{"compound": "RuScBiTiO6", "space_group": "R3, #146", "method": "WC", "remark": "doubtful: it includes the strain energy of another functional's geometry", "E_mix (ref. TiBiSc2O6 and TiBiRu2O6, both R3) [meV/atom]": -9.698}